tetragonal W5Si3 (I4/mcm), stoichiometric composition by r2SCAN + transition-state theory with r2SCAN vibrations (remark: this method missed its lab check on diffusion in compounds; leaves out a mechanism that could be faster; a lower path may exist) → Arrhenius activation energy at 300 °C of the net-transport (not tracer) diffusivity of W (in the basal plane) 5.02 eV, log10 of the net-transport (not tracer) diffusivity of W in cm²/s at 100 °C (in the basal plane) -67.9, log10 of the net-transport (not tracer) diffusivity of W in cm²/s at 300 °C (in the basal plane) -44.3, log10 of the net-transport (not tracer) diffusivity of W in cm²/s at 400 °C (in the basal plane) -37.7, prefactor of the net-transport (not tracer) diffusivity of W (in the basal plane) 0.8 cm²/s, activation volume of the net-transport (not tracer) diffusivity of W (in the basal plane) 1.20 atomic volumes